When an O atom (bonded to 2 In and 1 Ga; 3.37 Å from the defect) at an O vacancy holding one H (charge -1; as H on metal; the missing O was bonded to 2 In and 1 Ga; nearest metals Ga at 1.5 Å, In at 1.8 Å, In at 2.3 Å, Ga at 3.0 Å and Ga at 3.3 Å) in a-In-Ga-O (cation ratio In:Ga = 1:1) is calculated with r²SCAN (remark: not checked against measurements; a learned potential made the glass; it may ionize in a larger cell; metals trap two of the electrons, and in HSE06 such forms are almost never as stable as charge +1; without the cell's charged background, about 0.2 eV higher per unit of positive charge; with the core hole its sign may differ), the O 1s XPS binding energy shift (initial-state approximation) referenced to the mean of all O sites in the defect-free film is -0.52 eV and the initial-state ΔBE(O 1s) vs. the same atom without the defect is -0.22 eV. We ran r²SCAN on an O atom (bonded to 1 In and 3 Zn; 2.69 Å from the defect) at an O vacancy holding one H (charge -1; as H on metal; the missing O was bonded to 2 In and 2 Zn; nearest metals Zn at 2.1 Å, In at 2.2 Å, In at 2.3 Å, Zn at 2.8 Å and Zn at 3.0 Å) in a-In-Zn-O (cation ratio In:Zn = 1:3) (remark: not checked against measurements; a learned potential made the glass; it may ionize in a larger cell; metals trap two of the electrons, and in HSE06 such forms are almost never as stable as charge +1; without the cell's charged background, about 0.2 eV higher per unit of positive charge; with the core hole its sign may differ) and found that its O 1s XPS binding energy shift (initial-state approximation) referenced to the mean of all O sites in the defect-free film is 0.37 eV and its initial-state ΔBE(O 1s) vs. the same atom without the defect is -0.15 eV. We ran r²SCAN on an O atom (bonded to 3 In and 1 Zn; 3.22 Å from the defect) at interstitial H (charge -1; as a hydroxyl; nearest metals Zn at 2.5 Å, In at 2.6 Å, In at 2.8 Å, In at 2.9 Å and In at 3.3 Å) in amorphous In-Ga-Zn oxide (In:Ga:Zn = 10:1:1) (remark: not checked against measurements; a learned potential made the glass; it may ionize in a larger cell; metals trap two of the electrons, and in HSE06 such forms are almost never as stable as charge +1; without the cell's charged background, about 0.2 eV higher per unit of positive charge; with the core hole its sign may differ) and found that its O 1s XPS binding energy shift (initial-state approximation) referenced to the mean of all O sites in the defect-free film is 0.13 eV and its initial-state ΔBE(O 1s) vs. the same atom without the defect is 0.03 eV. We ran r²SCAN on an O atom (bonded to 3 Ga; 1.93 Å from the defect) at interstitial H (charge +1; as a hydroxyl; nearest metals Zn at 2.3 Å, Ga at 2.4 Å, Ga at 2.9 Å, Zn at 3.0 Å and Ga at 3.1 Å) in amorphous Ga-Zn oxide (Ga:Zn = 2:1) (remark: not checked against measurements; a learned potential made the glass; includes a lasting rearrangement of the glass; without the cell's charged background, about 0.2 eV higher per unit of positive charge; with the core hole its sign may differ) and found that its O 1s XPS binding energy shift (initial-state approximation) referenced to the mean of all O sites in the defect-free film is 0.90 eV and its initial-state ΔBE(O 1s) vs. the same atom without the defect is 0.23 eV. When an O atom (bonded to 1 In and 3 Zn; 3.76 Å from the defect) at interstitial H (charge +1; as a hydroxyl; nearest metals Zn at 2.3 Å, In at 2.5 Å, In at 2.6 Å, In at 2.8 Å and In at 2.9 Å) in a-In-Zn-O (cation ratio In:Zn = 1:2) is calculated with r²SCAN (remark: not checked against measurements; a learned potential made the glass; without the cell's charged background, about 0.2 eV higher per unit of positive charge; with the core hole its sign may differ), the O 1s XPS binding energy shift (initial-state approximation) referenced to the mean of all O sites in the defect-free film is 0.06 eV and the initial-state ΔBE(O 1s) vs. the same atom without the defect is 0.02 eV. When an O atom (bonded to 1 In, 1 Ga and 1 Zn; 3.16 Å from the defect) at an O vacancy holding one H (charge +1; as H on metal; the missing O was bonded to 4 In; nearest metals In at 2.0 Å, In at 2.2 Å, In at 2.2 Å, In at 2.3 Å and Ga at 3.3 Å) in a-In–Ga–Zn–O with cation ratio In:Ga:Zn = 3:2:1 is calculated with r²SCAN (remark: not checked against measurements; a learned potential made the glass; without the cell's charged background, about 0.2 eV higher per unit of positive charge; with the core hole its sign may differ), the O 1s XPS binding energy shift (initial-state approximation) referenced to the mean of all O sites in the defect-free film is 0.64 eV and the initial-state ΔBE(O 1s) vs. the same atom without the defect is 0.28 eV. When interstitial H (charge -1) in a-In–Ga–Zn–O with cation ratio In:Ga:Zn = 1:2:1 is calculated with r²SCAN (remark: not checked against measurements; a learned potential made the glass; without the cell's charged background, about 0.2 eV higher per unit of positive charge; with the core hole its sign may differ; most sites include a lasting rearrangement of the glass; most sites probably have a lower form), the initial-state ΔEB(O 1s) (mean for the defect's O neighbors within 4 Å, referenced to the same atoms in the defect-free cell, averaged over 31 sites) is -0.08 eV, the ΔBE(O 1s) (initial state, with defect minus without for the same atoms, mean over O at r ≤ 4 Å from the defect, min over 31 sites) is -0.29 eV and the maximum over 31 defect sites of the mean initial-state O 1s core-level binding-energy shift of O atoms within 4 Å of the defect, relative to the same atoms without the defect is 0.21 eV. When an O atom (bonded to 4 In; 3.11 Å from the defect) at an O vacancy (charge +2; the missing O was bonded to 3 In; nearest metals In at 2.1 Å, In at 2.2 Å, In at 2.5 Å, In at 3.4 Å and In at 3.8 Å) in amorphous In2O3 is calculated with r²SCAN (remark: not checked against measurements; a learned potential made the glass; without the cell's charged background, about 0.2 eV higher per unit of positive charge; with the core hole its sign may differ), the O 1s XPS binding energy shift (initial-state approximation) referenced to the mean of all O sites in the defect-free film is 0.12 eV and the initial-state ΔBE(O 1s) vs. the same atom without the defect is 0.01 eV. We ran r²SCAN on an O atom (neighbours Ga at 1.82 Å (which has 4 O), Zn at 2.00 Å (4 O), In at 2.16 Å (5 O), In at 2.40 Å (6 O)) in amorphous In-Ga-Zn oxide (In:Ga:Zn = 2:1:2) (defect-free, quenched sample 7) (remark: not checked against measurements; a learned potential made the glass) and found that its O 1s XPS binding energy shift (initial-state approximation) referenced to the mean of all O sites in the defect-free film is 0.33 eV. We ran r²SCAN on an O atom (bonded to 4 In; 2.94 Å from the defect) (the lower in shift of 2 such) at an O vacancy holding two H (charge 0; as two H on metals; the missing O was bonded to 4 In; nearest metals In at 2.2 Å, In at 2.2 Å, In at 2.2 Å, In at 2.4 Å and In at 3.7 Å) in a-In-Ga-O (cation ratio In:Ga = 3:1) (remark: not checked against measurements; a learned potential made the glass; with the core hole its sign may differ) and found that its O 1s XPS binding energy shift (initial-state approximation) referenced to the mean of all O sites in the defect-free film is -0.18 eV and its initial-state ΔBE(O 1s) vs. the same atom without the defect is 0.08 eV. We ran r²SCAN on an O atom (neighbours Zn at 1.95 Å (which has 3 O), Zn at 1.97 Å (4 O), Zn at 2.02 Å (4 O), Zn at 2.02 Å (4 O); 2.99 Å from the defect) at an O vacancy (charge 0; the missing O was bonded to 2 Ga and 1 Zn; nearest metals Ga at 1.5 Å, Ga at 1.5 Å, Zn at 2.1 Å, Zn at 3.0 Å and Zn at 3.4 Å) in amorphous Ga-Zn oxide (Ga:Zn = 1:5) (remark: not checked against measurements; a learned potential made the glass; with the core hole its sign may differ) and found that its O 1s XPS binding energy shift (initial-state approximation) referenced to the mean of all O sites in the defect-free film is 0.34 eV and its initial-state ΔBE(O 1s) vs. the same atom without the defect is 0.19 eV. When an O atom (bonded to 3 Ga; 2.65 Å from the defect) at an O vacancy with one H 3.0 Å away (charge -1; as H on metal; the missing O was bonded to 3 Ga; the metals nearest to the vacant site are Ga at 1.0 Å, Ga at 1.8 Å, Ga at 2.5 Å, Ga at 3.0 Å and Ga at 3.2 Å) in a-Ga₂O₃ is calculated with r²SCAN (remark: not checked against measurements; a learned potential made the glass; metals trap two of the electrons; includes a lasting rearrangement of the glass; without the cell's charged background, about 0.2 eV higher per unit of positive charge; with the core hole its sign may differ), the O 1s XPS binding energy shift (initial-state approximation) referenced to the mean of all O sites in the defect-free film is -0.88 eV and the initial-state ΔBE(O 1s) vs. the same atom without the defect is -0.28 eV.